Computed values

(0001) surface of β-Si3N4 with 6.0 OH and 6.0 NH groups per square nanometre, reaction O-H* + Hf(OiPr)4 → O-Hf(OiPr)3* + iPrOH (Hf(OiPr)4 = tetraisopropoxohafnium), at a gas pressure of 10 Pa, in a 1.50 nm² simulation cell by transition-state theory on rev-vdW-DF2//r2SCAN+rVV10 (remark: this method missed its lab check on sticking probabilities; the slab has a lower form) => log10 of the net rate per site in s⁻¹, ignoring competing reactions (150 °C) 4.1, log10 of the net rate per site in s⁻¹, ignoring competing reactions (250 °C) 4.0, log10 of the net rate per site in s⁻¹, ignoring competing reactions (350 °C) 3.3, log10 of the net rate per site in s⁻¹, ignoring competing reactions (450 °C) 2.3
the reaction Ru(acac)2* + H* → Ru(acac)* + Hacac* on Ru(0001), Hacac: acetylacetone (enol), acac: acetylacetonate by RPBE//rev-vdW-DF2 (remark: this method puts whole depositions too far uphill) => reaction energy (each species adsorbed separately) -0.52 eV
zircon-type hafnium silicate, substitutional lanthanum impurity at the hafnium site by HSE (remark: this charge state isn't settled) => distance from the La atom to its nearest neighbour, O (charge +1) 2.23 Å, displacement of the La atom from the lattice site (charge +1) 0.24 Å
osmium (space group P6_3/mmc), freestanding 0.47-nm-thick (10-10)-oriented thin film, 4 atomic layers thick, Os termination on both sides, each cut 0.79 Å above the adjacent plane, at 300 K, current ∥ [1-210], atomic-sphere projection by r²SCAN => share of the ballistic conductance (layer 1 from the top) 26.0 %, share of the ballistic conductance (layer 2 from the top) 24.0 %
gaseous ZrCl4(NCMe), name: (acetonitrile)tetrachlorozirconium by ωB97X-D3(BJ) => largest Cl-Zr-N angle 180 degrees
a-InGaZnO (In:Ga:Zn = 2:1:1), O atom (bonded to 2 In and 1 Ga; 3.15 Å from the defect) at interstitial H (charge +1; as a hydroxyl; nearest metals Ga at 2.4 Å, In at 2.5 Å, Zn at 2.6 Å, In at 2.6 Å and Zn at 3.0 Å) by LAK on r2SCAN geometries (remark: such values missed their lab check; a learned potential made the glass) => quadrupole coupling C_Q of ¹⁷O 4.47 MHz
gaseous BMe2(nBu) by PBE0-D3(BJ) => dipole moment 0.06 D, HOMO energy -8.02 eV, calculated HOMO-LUMO gap 7.80 eV, zero-point energy 521.2 kJ/mol, standard entropy at 298 K 420 J/(mol K), harmonic wavenumber of the strongest infrared band 1326 cm-1
a 6-atom Al cluster on bare Si(100), with buckled dimers (p(2×2)), unreacted with the surface by GGA-PBEsol (remark: the same calculation in r2SCAN+rVV10 missed its lab check; the flat form isn't level) => energy of the heaped or upright form less the flat-lying form 1.22 eV
CaCu5-type SrCu5 (space group P6/mmm), r2SCAN structure by r2SCAN + Boltzmann transport with a constant mean free path (remark: this method missed its lab check) => apparent carrier density from the size of the mean Hall coefficient at 295 K 5.13 ×10²² cm⁻³, Hall mobility at 295 K per nm of mean free path 1.13 cm²/(V s)
surface reaction between Al(CH3)3* and MoO2Cl2* giving Al(CH3)3Cl* and MoO2Cl* on molybdenum (110) by r2SCAN+rVV10//rev-vdW-DF2 (remark: the same calculation in rev-vdW-DF2 missed its lab check; only an estimate, as no saddle converged; the top lies below the separated reactants or products) => activation barrier from the separately adsorbed reactants 0.94 eV
interstitial H in amorphous In-Zn oxide (In:Zn = 1:2), charge -1, as a hydroxyl whose O is bonded to Zn at 1.98 Å, Zn at 2.10 Å, Zn at 2.14 Å, with the next O 1.85 Å from H by r²SCAN (remark: a learned potential made the glass; this method's wavenumbers just missed their lab check) => harmonic O-H stretch wavenumber 3329 cm-1, O-H bond length 0.986 Å, Bader charge of H 0.61 e
gaseous Ge(SiCl3)Cl3 by PBE0-D3(BJ) => Ge-Si distance (centre to ligand) 2.379 Å, Ge-Cl distance (centre to ligand) 2.132 Å, intrinsic atomic orbital charge on the central Ge 0.74 e, Bader charge on the central Ge 1.34 e